Simulation summary

Calculations on CoH(PF$_{3}$)$_{4}$/SiHCl$_{3}$/H$_{2}$ thermal ALD of CoSi (dosed in that order) on Co/Si-terminated CoSi(100) (doses: 10 Pa for 2 s then 100 Pa for 10 s then 100 Pa for 10 s, with 5 s purges) with a mean-field microkinetic model on optB88-vdW//rev-vdW-DF2 (worse than guessing on published processes) (remark: this model missed its lab check; growth from the precursor alone may be false; no growth of CoSi, with solid CoP2 favoured; that may be false, as this functional puts deposition too far uphill; not yet steady) yield a net Co growth per cycle (100 °C) of 0.00 atoms/nm² and a net Si growth per cycle (100 °C) of 0.00 atoms/nm². Calculations on thermal ALD of CoSi2 on Si-terminated CoSi2(111) from Co(iPr-dad)2, then SiH3N(CH3)2 (doses: 10 Pa for 2 s then 100 Pa for 10 s, with 5 s purges, iPr-dad: 1,4-diisopropyl-1,4-diazabutadiene) with a mean-field microkinetic model on optB88-vdW//rev-vdW-DF2 (worse than guessing on published processes) (remark: this model missed its lab check; growth from the precursor alone may be false; the model has no sink for the precursor's carbon, so any that stays limits growth; no growth of CoSi2, with solid Si3N4 favoured; that may be false, as this functional puts deposition too far uphill; not yet steady) yield a net Co growth per cycle (400 °C) of 0.0066 atoms/nm² and a net Si growth per cycle (400 °C) of 0.013 atoms/nm².